1. germanium interstitial in amorphous Ta39Al14N47, relaxation started from the biggest holes in the network, averaged over sites: r²SCAN (remark: this method missed its lab check; a learned potential made the glass; other atoms move most in some hops; some hops don't start from their lowest state; single hops understate the barrier to diffusion) min E_m (single hop) 1.03 eV, dissolution energy at the saddle point of the lowest-barrier hop, relative to bulk Ge 3.39 eV
2. gold interstitial in amorphous Ti35Al15N50, relaxation started from the biggest holes in the network, averaged over sites: RPBE on r²SCAN geometries (remark: the same calculation in r2SCAN missed its lab check; a learned potential made the glass; other atoms move most in some hops; the glass settled further at some sites; single hops understate the barrier to diffusion) min E_m (single hop) 2.27 eV, dissolution energy at the saddle point of the lowest-barrier hop, relative to bulk Au 3.28 eV
3. magnesium interstitial in amorphous Hf41Si11N48, relaxation started from the biggest holes in the network, averaged over sites: PBEsol on r²SCAN geometries (remark: the same calculation in r2SCAN missed its lab check; a learned potential made the glass; single hops understate the barrier to diffusion) min E_m (single hop) 1.42 eV, dissolution energy at the saddle point of the lowest-barrier hop, relative to bulk Mg 1.60 eV